Simulation summary

Crystal & Space group & System & Method & Remark & Result \\
\hline
In₃AlGa₂P₃As₃ & Cm, no. 8 & (010)-oriented surface, t_film = 12.2 Å & HSE06@PBE & - & E_vac − E_VBM 5.38 eV \\
Al₂NP & R3m, no. 160 & (11-20)-oriented surface, t_film = 5.2 Å & DFT-PBEsol & - & E_vac − E_CBM 4.44 eV \\
AlTaO₄ & I4₁md, no. 109 & (110)-oriented surface, t_film = 4.6 Å & DFT (LDA) & - & calculated E_g (direct) 3.817 eV \\
PbHgSe₂ & R3m, no. 160 & isolated sheet, 1L & PBEsol+D3 & doubtful: it includes the strain energy of another functional's geometry & heat of formation -0.05 eV per atom \\
HfZrSnS₆ & P3m1, no. 156 & La_Zr defect, 1-in-4 replacement & DFT-PBE & doubtful: it includes the strain energy of another functional's geometry & substitution energy 1.59 eV \\
Ca3BN3 & P4/mmm & (110) surface, 7.6 Å film & DFT-PBE & - & E_vac − E_VBM 2.93 eV \\
CoCu & R-3m & (11-20) surface, 8.6 Å film & DFT-PBEsol & - & density of states within about 0.2 eV of the Fermi energy 1.024 states/eV per atom; spin polarization ratio near the Fermi energy -64.18 %; largest local spin magnetic moment μ_spin 1.806 Bohr magnetons \\
w-AlN & - & Ge_Al defect, 1-in-24 replacement & DFT-PBEsol & - & substitution energy 4.77 eV \\
InAuSn₈ & C222, no. 21 & - & DFT-PBE & - & density of states within about 0.4 eV of the Fermi energy 0.428 states/eV per atom \\
NaPt₂Se₃ & P6₃mc, no. 186 & Br_Se defect (site 2 of 2), 1-in-12 replacement & DFT-PBEsol & - & a-axis length 7.440 Å; lattice parameter c 11.28 Å; average bond length at the dopant site (3 nearest neighbors) 2.651 Å; volume change per atom 0.433 % \\
In₂AlPAs₂ & P3m1, no. 156 & V_As× defect (next to 1 Al and 3 In), simulation box of 24 atoms & mBJ & doubtful: the moment doesn't fit the electron count, so bands are partly filled on this k-mesh & calculated maximum gap around the Fermi energy 0.490 eV; calculated energy separation between the highest filled and lowest empty states 0.000 eV \\
Al₃InP₂Sb₂ & Cm, no. 8 & (010)-oriented surface, t_film = 6.3 Å & HSEsol & - & E_vac − E_CBM 4.76 eV \\